With HSE06-D3(BJ)//r²SCAN+rVV10, we obtain for the reaction O-H* + Ru(cymene)(chd) → O-Ru(chd)(cymene·H)* (Ru(cymene)(chd) = (1,3-cyclohexadiene)(p-cymene)ruthenium) at a full inhibitor layer of acetic acid (bound by AcOH + OH* → C2H3O2* + H2O; 0.7 per nm²) on methylated a-SiO₂ representing SiOCH, with surface densities of 2.8 nm⁻² for Si-CH₃ and 1.4 nm⁻² for OH (1.45 nm² surface unit cell) (remark: not checked against measurements; one patch of a glass that a learned potential made; the slab may have a lower form) a reaction energy from the separated reactants to the adsorbed products of 0.72 eV.
Calculations on the reaction Ru(tmm)* + O* → Ru* + CH2C(CH2)CH2O* on Ru(0001) (tmm: trimethylenemethane) with optB88-vdW//rev-vdW-DF2 (remark: this method puts whole depositions too far uphill) yield a reaction energy E_rxn, non-interacting separate adsorbates of 0.86 eV.
With r²SCAN+rVV10//rev-vdW-DF2, we obtain for the bond scission of adsorbed CHC(O)CC(C)O that gives CC(O)CC(C)O* and H* on molybdenum (321) (remark: not checked against measurements) a reaction energy E_rxn, non-interacting separate adsorbates of 0.01 eV.
With RPBE//rev-vdW-DF2, we obtain for the bond scission of adsorbed CCHCHCCHCHCH₂CO that gives CCHCHCCHCHCHCO* and H* on rhodium (211) (remark: not checked against measurements) a reaction energy E_rxn, non-interacting separate adsorbates of -0.03 eV.
Calculations on the bond scission of adsorbed SiOH that gives OH* and Si* on tungsten (110) with RPBE//rev-vdW-DF2 (remark: not checked against measurements) yield a reaction energy E_rxn, non-interacting separate adsorbates of 0.19 eV.
Calculations on the reaction star-C4* → CCC* + C* on Al/Ni-terminated NiAl(110) (star-C4: three bare carbon atoms around a fourth) with optB88-vdW//rev-vdW-DF2 (remark: not checked against measurements) yield a reaction energy E_rxn, non-interacting separate adsorbates of -1.27 eV.
With rev-vdW-DF2//r²SCAN+rVV10, we obtain for the reaction RuO4 → RuO4* (between the inhibitors) at a full inhibitor layer of benzotriazole (bound by benzotriazole → C6H4N3* + ½ H2; 5.0 per nm²) on pristine (100) surface of TiN (1.78 nm² surface unit cell) (remark: not checked against measurements) a reaction energy from the separated reactants to the adsorbed products of -2.33 eV.
Calculations on the reaction chain-C6* → 2 CCC* on Ir(211) (chain-C6: a chain of bare carbon atoms) with RPBE//rev-vdW-DF2 (remark: not checked against measurements) yield a reaction energy E_rxn, non-interacting separate adsorbates of -0.45 eV.
With rev-vdW-DF2 on r²SCAN+rVV10 geometries, we obtain for the reaction Al-O + H2O → Al-OH + H-O of one molecule with one Al-O bond in non-crystalline Al₂O₃ (for one 1.72 Å Al–O bond chosen for its low-energy transition state, attacked Al coordinated by 4 O, leaving O by 3 Al, Al–O–Al angles 127° and 148° to that bond) (remark: the same calculation in r2SCAN+rVV10 missed its lab check on reaction energies; a learned potential made the glass; other bonds change too; the search is unsure in glasses with a metal; the attacked bond doesn't fully break; includes a lasting rearrangement of the glass) a ΔE_rxn (vs. free molecule + empty glass, negative = favourable) of -0.57 eV.
With optB88-vdW//rev-vdW-DF2, we obtain for the bond scission of adsorbed CHCCHCO that gives CCCHCO* and H* on cobalt (0001) (remark: not checked against measurements) a reaction energy E_rxn, non-interacting separate adsorbates of 0.36 eV.
With RPBE//rev-vdW-DF2, we obtain for the bond scission of adsorbed CCHCHCHCHO that gives CCHCHCHCO* and H* on nickel (111) (remark: not checked against measurements) a reaction energy E_rxn, non-interacting separate adsorbates of -0.30 eV.